{"formula": "diamond cubic Si", "sg": "Fd-3m, #227", "case": "Bi-Sn pair (Bi(Si)–Sn(Si)), charge +1, atom: Bi with 3 Si at 2.60 to 2.61 Å and 1 Sn at 2.79 Å, part of the defect", "xc": "HSE06 ΔSCF on r2SCAN geometries", "remark": "such values missed their lab check, which had only other elements; one k-point can split like atoms by about 0.3 eV; the frozen core may make Bi's shifts too large", "Bi 4f core-level binding energy shift relative to substitutional Bi on the Si site in charge state +1 [eV]": -0.13}